Simulation summary

| compound | symmetry | case | experimental value | theory | remark | result |
|---|---|---|---|---|---|---|
| hexagonal YAuZn₄ | P6̄m2 | - | - | DFT-r2SCAN | - | ΔEf -0.43 eV atom⁻¹ |
| orthorhombic Al₆Ge | Amm2 | - | - | DFT-r2SCAN | - | mean atomic volume 17.2 Å^3/atom |
| tetragonal Sc₂Sn | P4/nmm | - | - | derived from the RPA on formation and cohesion (on r2SCAN's orbitals) | - | RPA formation energy of the compound per Sn atom -1.96 eV |
| Fe2O3 | Cmc21 | - | Fe2O3 (R-3c): formation enthalpy -825 kJ/mol, or -1.71 eV/atom (dehydrated at 400 C) | DFT-HSE06 | - | ΔEf -1.69 eV atom⁻¹ |
| monoclinic Cu₂NbO₄F | C2 | - | - | DFT-r2SCAN | - | ρ_calc 5.01 g/cm3; energy above the convex hull of competing phases 40 meV per atom |
| MgBO2F | Pbca | - | - | G0W0@r2SCAN | - | offset of the lowest direct bandgap above the fundamental bandgap in one-shot GW before excitonic corrections 0.26 eV |
| monoclinic Ag₃F₈ | P2₁/c | - | - | r2SCAN+rVV10 | the magnetic order is undecided | net magnetic moment μ 0.09 μB per atom |
| orthorhombic WNi₃P₄ | Pmmn | without spin polarization | - | r2SCAN+rVV10 | - | ΔEf -0.34 eV atom⁻¹ |
| monoclinic IrSb₂O₅ | Pc | - | - | r2SCAN+rVV10 | - | net magnetic moment μ 0.00 μB per atom |
| tetragonal SmTc₂Si₂ | I4/mmm | (105) surface | - | DFT-r2SCAN | - | γ_surf 1.79 J m⁻² |
| monoclinic SrMnGa₂O₆ | P2₁/c | - | - | r2SCAN+U | - | largest local moment 2.71 μ_B; net magnetization 0.00 T; E(lowest non-FM order) − E(FM) -2 meV per magnetic atom |
| tetragonal AgCuFe₂Se₄ | I4̄ | - | - | DFT-HSE06 | - | mean atomic volume 23.1 Å^3/atom |
| orthorhombic NiPtS₂ | Pmna | - | - | r2SCAN+rVV10 | - | ΔEf -0.48 eV atom⁻¹ |
| rhombohedral In₄C₄PH₁₂F₁₃ | R3m | - | - | DFT-r2SCAN | - | shear modulus G 24 GPa; Young's modulus E 63 GPa |
| tetragonal ZnMn₃O₄ | I4̄2m | - | - | r2SCAN+U | - | ρ_calc 4.74 g/cm3; energy above the convex hull of competing phases 17 meV per atom |
| monoclinic NH₄CrI₃ | Cc | - | - | r2SCAN+rVV10 | - | ρ_calc 4.00 g/cm3; energy above the convex hull of competing phases 20 meV per atom; crystal binding energy relative to isolated atoms 2.98 eV atom⁻¹ |
| alpha-triphosphorus pentanitride | C2/c | without spin polarization | - | r2SCAN+rVV10 | - | calculated lowest direct bandgap 4.40 eV |
| PbTiO3 | Pcca | - | PbTiO3 (P4mm): density 7.9 g/cm³ (single crystal) | DFT-r2SCAN | - | ρ_calc 6.49 g/cm3; energy above the convex hull of competing phases 67 meV per atom; crystal binding energy relative to isolated atoms 5.68 eV atom⁻¹ |
| tetragonal CoGa₂ | P4/mmm | - | - | DFT-r2SCAN | - | ρ_calc 7.52 g/cm3; crystal binding energy relative to isolated atoms 3.67 eV atom⁻¹; electronic DOS g(EF) 0.517 per eV per atom |
| orthorhombic ScMnB₄ | Pbam | - | - | DFT-r2SCAN | - | shear modulus G 204 GPa; Young's modulus E 468 GPa |
| monoclinic Ca₃Zn₂O₅ | P2₁/m | - | - | DFT-r2SCAN | - | ΔEf -2.50 eV atom⁻¹ |
| triclinic Cu₁₀In₄Ga₅AlS₂₀ | P1 | - | - | AMSET (on r2SCAN's bands) | - | μe in the photovoltaic cell 608.2 cm² V⁻¹ s⁻¹; hole mobility (μh) of the cell's absorber 34.4 cm² V⁻¹ s⁻¹ |
| CaSn2 | Cmcm | - | - | r2SCAN+rVV10 | - | mean atomic volume 27.1 Å^3/atom |
| tetragonal BeMn₄SiB₄PoO₁₂ | I4̄ | - | - | r2SCAN+U | - | net magnetic moment μ 0.00 μB per atom |